Calculated properties

* Mg substituting for Ti at the (113) twin boundary in C54 TiSi2, one solute atom per 0.72 nm², with a the shortest axis and c the longest: RPBE (remark: not checked against measurements; the fracture surfaces are metastable) Δ(2γ_int) per solute atom in the Rice-Wang model, solute in the as-cleaved position (negative = embrittling) -0.77 eV
* antiferrodistortive STO, Re_Ti, charge 0, spin 3/2, about C4h symmetry, nucleus: O with 2 Ti at 1.93 to 1.98 Å and 3 Sr at 2.75 to 2.76 Å, 4.38 Å from the atom with the most spin, mean of 24 alike: r2SCAN on HSE06 geometries (remark: some of the distortion may be the host's own; in a test radical the isotropic part was over 25% off the all-electron value) ¹⁷O Fermi contact term -0.10 MHz, ¹⁷O anisotropic HFCC A_aniso (A∥ = A_iso + 2A_aniso) -0.20 MHz
* cubic rhodium aluminide (space group Pm3̄m, cubic), Bi_Rh, element-rich limits at μi = μi(pure element) or where a vacancy formation energy reaches zero, other compounds neglected: RPBE on r2SCAN geometries (remark: not checked against measurements; may not be converged with the cell's size) defect formation energy of dissolved Bi, Rh-rich chemical potentials, bulk Bi reference 5.92 eV, defect formation energy of dissolved Bi, Al-rich chemical potentials, bulk Bi reference 4.33 eV
* Mo diffusion along the coincidence interface of Ru(0001) with O-terminated α-quartz SiO2(0001), domain-matched at 13:4 surface unit cells, 13.9° twist, SiO₂ carrying strains of -0.9% and -0.9%: RPBE (remark: the same calculation in r2SCAN missed its lab check; an idealized interface; metastable, as the host can rebuild around the defect; a lower path may exist) activation energy difference relative to bulk diffusion, along the easiest direction -1.88 eV, Ea,gb(min) − Ea,bulk + ΔE_seg -2.89 eV
* gaseous Ru(C4H6), name: (butadiene)ruthenium: binary-encounter-Bethe (BEB) theory on G0W0 levels//ωB97X-D3(BJ) (remark: not checked against measurements) maximum total electron-impact ionization cross section 20.2 Å², electron kinetic energy at the ionisation cross-section peak (E_peak) 66 eV
* Pd substituting for Ti in amorphous TiB₂, sample mean, one value per site: RPBE on r2SCAN geometries (remark: not checked against measurements; a learned potential made the glass; some hops end in hardly any well; some hops differ from the host atom's; sites were chosen for an easy hop of the host's atom) vacancy-mechanism activation energy referenced to Ti self-diffusion, ΔEm − Eb with Eb positive for attraction -0.99 eV
* o-ZrO₂ (Pca2₁, polar) with 3.12% of O sites vacant and uncompensated, clamping: polar-phase (111) plane at 0% biaxial strain, orientation: lowest in energy for this phase, cell: Zr₃₂O₆₂: r²SCAN (remark: not checked against measurements) calculated energy gap (counting any defect levels) 1.58 eV
* gas-phase dissociative ionization e⁻ + La(NH2)(OEt)2 → La(NH2)(OEt)⁺ + OEt + 2 e⁻: B2GP-PLYP-D3(BJ)//ωB97X-D3(BJ) (remark: not checked against measurements; a structure keeps a stray imaginary mode) thermodynamic threshold (T = 0 K) 9.45 eV
* amorphous In-Ga-Zn-O (In:Ga:Zn = 5:1:6), O atom (of those within 4 Å) whose 1s level changes most at an O vacancy (charge 0): LAK with a full core hole on r2SCAN geometries (remark: such values missed their lab check; a learned potential made the glass; some sites may ionize in a larger cell; some sites include a lasting rearrangement of the glass) O K-edge NEXAFS centroid shift scatter (1σ, N = 26 sites) 0.21 eV, mean O K-edge XAS centroid shift for the 3 sites bonded to 1 Ga and 3 Zn, relative to the same atom in the defect-free structure 0.10 eV, O K-edge NEXAFS centroid shift from the defect-free reference at the same atom, averaged over 3 sites with 2 In, 1 Ga and 1 Zn nearest neighbors -0.20 eV, mean O K-edge XAS centroid shift for the 5 sites bonded to 1 In and 3 Zn, relative to the same atom in the defect-free structure -0.01 eV
* H adatom on Si-terminated RhSi(011) (MnP type, b < a < c setting) with 8.8 Cl nm⁻² preadsorbed, surface cell area 1.58 nm²: RPBE//rev-vdW-DF2 (remark: the same calculation in rev-vdW-DF2 missed its lab check on clean surfaces) reaction energy of formation from gaseous H₂ -0.15 eV, change in E_ads with respect to the pristine surface (positive = less strongly bound) 0.08 eV
* cristobalite-like GeSe2 (space group I-42d), K on Ge's site: HSE (remark: this charge state isn't settled) d_min(K–Se), q = 0 2.96 Å, displacement of K from the lattice site in charge state 0 2.76 Å, d_min(K–Se), q = -1 2.89 Å, displacement of K from the lattice site in charge state -1 2.91 Å, d_min(K–Se), q = -3 2.98 Å, displacement of K from the lattice site in charge state -3 0.10 Å
* clean Pd(111), surface Pd atom (bonded to H and 9 Pd, and to Si of the adsorbate; 0.1 Å above the adsorbate-free surface's top heavy atom; one of 2 alike) beside the adsorbed product of the step SiH4 → SiH3* + H*, at a coverage of 0.95/nm²: r2SCAN+rVV10 (remark: the product may have lower forms) d_Pd-H 1.66 Å, shortest Pd–Pd bond 2.72 Å, upper end of the Pd–Pd bond-length range 2.90 Å, r(Pd_surf–Si_ads) 2.32 Å
* the reaction Al(C2H5)(CH3O)* → Al(CH3O)* + C2H5* on Al-terminated D023-ZrAl3(110): harmonic transition-state theory on optB88-vdW//rev-vdW-DF2 (remark: the same calculation in rev-vdW-DF2 missed its lab check on barriers) log10(kf/s⁻¹) at 200 °C 2.8, log10(kf/s⁻¹) at 300 °C 4.4, log10(kf/s⁻¹) at 400 °C 5.6, log₁₀(k_−1/s⁻¹), reverse step, per site with θ = 1 for each reacting adsorbate, T = 300 °C 10.8
* gold, Cᵢ, minimum-energy geometry along the jump path: RPBE (remark: the same calculation in PBEsol missed its lab check) V_rel 14.8 Å3
* Ge(100)-(2×1):I with one I on each dimer atom, etch step (*Ge)2(*GeI)GeI + H2O(g) + H2O(g) → (*Ge)2(*GeI)Ge(OH) + HI(g) + H2O(g) (H2O replacing I, with a second H2O as the proton's relay), 1.28 nm² surface cell: rev-vdW-DF2//r2SCAN+rVV10 (remark: not checked against measurements) co-adsorption energy of both molecules before reaction (negative if bound) -0.44 eV, reaction energy from the separated reactants to the separated products 0.68 eV, ΔE_rxn (separated reactants → adsorbed products, before desorption) 0.15 eV, energy required to desorb both product molecules into the gas phase 0.53 eV
* amorphous In-Ga-Zn-O (In:Ga:Zn = 10:1:1), In atom (bonded to 5 O; 3.80 Å from the defect) at an O vacancy holding two H (charge 0; as two H on metals; the missing O was bonded to 2 Ga and 1 Zn; nearest metals Ga at 1.6 Å, Ga at 2.1 Å, Zn at 2.1 Å, Ga at 3.2 Å and In at 3.5 Å): r²SCAN (remark: not checked against measurements; a learned potential made the glass; includes a lasting rearrangement of the glass; with the core hole its sign may differ) initial-state In 1s core-level binding energy shift relative to the In average in the defect-free film 0.10 eV, initial-state contribution to the In 1s binding energy shift, referenced to the same atom with no defect present -0.16 eV
* reaction Ni(Me-amd)* → Ni* + Me-amd* on Si-terminated NiSi2(111) precovered with 5.2 CH3 per nm², 1.15 nm² cell, Me-amd: N,N'-dimethylacetamidinate: rev-vdW-DF2 (remark: this method puts whole depositions too far uphill) reaction energy at infinite separation of the adsorbed species 0.23 eV
* interstitial N₂ molecule in amorphous In-Ga-Zn oxide (In:Ga:Zn = 2:1:2), mean over sites beside voids: DD-PBE0 + transition-state theory with r2SCAN prefactors (remark: a learned potential made the glass; not checked against measurements; a lower hop is often missed; one hop doesn't show how mobile it is) log10 of the lowest-barrier hop rate per second for N₂ migration, charge 0, at 100 °C -4.0, log10 of the lowest-barrier hop rate per second for N₂ migration, charge 0, at 250 °C 0.6, log10 of the lowest-barrier hop rate per second for N₂ migration, charge 0, at 400 °C 3.1
* HCO on Ir(111) in the presence of preadsorbed acac (1.9 ligands/nm²), 1.61 nm² cell, acac: acetylacetonate: rev-vdW-DF2 q_Bader(ads) -0.31 e, change in work function due to adsorption -0.03 eV, upper end of the adsorbate's harmonic vibrational spectrum 2880 1/cm
* cubic yttria, Bi_Y, ground-state configuration in each charge state: HSE (remark: not checked against measurements) hydrostatic strain-induced shift in formation energy for charge state q = +2 at ΔV/V = -1.5%, with EF at the valence band maximum -36 meV, hydrostatic strain-induced shift in formation energy for charge state q = +2 at ΔV/V = +1.5%, with EF at the valence band maximum 31 meV, formation energy shift for q = +2 at EF = EV under -2% in-plane biaxial strain on (001), energetically preferred orientation 14 meV, formation energy shift for q = +2 at EF = EV under +2% in-plane biaxial strain on (001), energetically preferred orientation 152 meV, change in defect formation energy at -1% strain under uniaxial stress along [110] for charge state +2, most favorable orientation, Fermi level at the VBM -9 meV, change in defect formation energy at +1% strain under uniaxial stress along [110] for charge state +2, most favorable orientation, Fermi level at the VBM 15 meV
* amorphous In-Ga-Zn-O (In:Ga:Zn = 2:1:3), O atom (bonded to 3 In and 1 Zn at 2.05 to 2.29 Å), sample 6, generated by quenching, no defect introduced: HSE06 on r2SCAN geometries (remark: such values missed their lab check; a learned potential made the glass) C_Q (e²qQ/h) of ¹⁷O -1.95 MHz
* reaction Al(N(CH3)2)3* → Al(N(CH3)2)2* + N(CH3)2* on Al-terminated θ-CuAl2(001) precovered with 2.2 Me-amd per nm², 1.83 nm² cell, Me-amd: N,N'-dimethylacetamidinate: harmonic transition-state theory on r2SCAN+rVV10//rev-vdW-DF2 (remark: the same calculation in rev-vdW-DF2 missed its lab check on clean surfaces' barriers; the layer has a lower arrangement that the search missed; the layer rearranges into a higher form than its reference, and a lower one may exist; any barrier to entering the layer is left out; may be too fast, as any rise to the separated fragments isn't counted) log10 γ (reaction probability per gas-phase collision with the surface, no blocking by the layer, 300 °C) -0.6
* amorphous In-Ga-Zn-O (In:Ga:Zn = 3:1:1), O atom (bonded to 3 In and 1 Zn; 2.56 Å from the defect) at interstitial H (charge +1; as a hydroxyl; nearest metals Zn at 2.4 Å, Zn at 2.4 Å, In at 2.7 Å, In at 2.9 Å and Ga at 3.0 Å): HSE06 on r2SCAN geometries (remark: such values missed their lab check; a learned potential made the glass) C_Q (e²qQ/h) of ¹⁷O -1.80 MHz
* protonolysis reaction SiHCl₂F(g) + HF(g) → SiHClF₂(g) + HCl(g): transition-state theory with Eckart tunneling on PBE0-D3(BJ)//ωB97X-D3(BJ) (remark: the same calculation in ωB97M-V missed its lab check on rates) log10 k at 100 °C (high-pressure limit, k in cm³ molecule⁻¹ s⁻¹) -27.1, log10 k at 200 °C (high-pressure limit, k in cm³ molecule⁻¹ s⁻¹) -24.2, log10 k at 300 °C (high-pressure limit, k in cm³ molecule⁻¹ s⁻¹) -22.3, log10 k at 400 °C (high-pressure limit, k in cm³ molecule⁻¹ s⁻¹) -20.9
* cubic Zn₄SeS₃ (space group P4̄3m, cubic), Moᵢ, ordered alloy, elemental reference states for all atomic chemical potentials: rev-vdW-DF2 with HSE06 band edges (remark: a lower state may be missing; not checked against measurements) defect formation energy E^f for a mid-gap Fermi level 4.26 eV, q minimizing the formation energy E_f(q) at EF = Eg/2 above the VBM 1 e
* HfZrO4 (space group Pc), Al on Zr's site next to Ti on Hf's site, polar orthorhombic phase, Hf and Zr in alternate (001) planes, charge 0, spin 1/2, about C1 symmetry, nucleus: Ti with 7 O at 1.89 to 2.60 Å, part of the defect, 3.21 Å from the atom with the most spin: r2SCAN on HSE06 geometries (remark: not checked against measurements; a lower, rearranged state exists) quadrupole coupling constant eQV_zz/h for titanium-47 42.2 MHz
* HNMe2 adsorbed on hydroxylated α-Al2O3(0001), with 5.1 terminal OH and 5.1 bridging OH per nm², coverage 0.73 per nm², reacted: C2H8N (with H from the surface, unbound): ωB97M-V//r2SCAN+rVV10 (remark: not checked against measurements; other products may be lower) E_ads for reactive adsorption from the gas phase (negative if exothermic) -1.89 eV
* aqueous cleavage of the Si-O bond of Si(OSiH3)2(O⁻)-OSiH3 (a cluster model of SiO2 in an alkali) by HF with H3O⁺, explicit solvation by 3 extra waters, 1 molar etchant in preassociated form, associative channel: ωB97M-V/SMD//B3LYP-D4 (remark: this method missed its lab check) electronic energy of the post-reactive complex measured from the reactants at infinite separation -137.4 kJ mol⁻¹
* hafnon (hafnium silicate), nearest-neighbor Y_Hf–La_Hf pair, ground-state configuration in each charge state: HSE (remark: the supercell may bias an open shell's anisotropy; it may have changed its form; not checked against measurements) CTL (0/-1) referenced to the valence band edge, +2% in-plane biaxial strain on (001) 0.439 eV
* hydrogen ion (H⁺, N–H bonded) at a wurtzite AlN 180° DW (wall plane (213̄0)), IDB* model, kink interval 2½ cells, step mechanism: kink motion, charge: +1, wall area per defect: 123 Å²: LDA on r2SCAN+rVV10 geometries (remark: not checked against measurements) Eb of the pristine domain wall (same wall area) 1.448 eV
* β-gallium(III) oxide, Ir_Ga, 6-coordinate Ga site, mean Ga–O bond length 2.00 Å, spin-only moments 1 μB (charge +1) and 0 μB (charge 0): HISS (remark: such values missed their lab check) photon energy of vertical emission on electron capture at charge +1, if radiative 1.71 eV, vertical defect-to-conduction-band transition energy, initial charge 0 3.43 eV
* a-InZnO (In:Zn = 2:1), Zn atom (bonded to 4 O; 3.16 Å from the defect) at an O vacancy holding one H (charge +1; as H on metal; the missing O was bonded to 3 In; nearest metals In at 2.1 Å, In at 2.2 Å, In at 2.5 Å, Zn at 3.1 Å and Zn at 3.1 Å): HSE06 on r2SCAN geometries (remark: such values missed their lab check; a learned potential made the glass) QCC C_Q for Zn-67 -17.0 MHz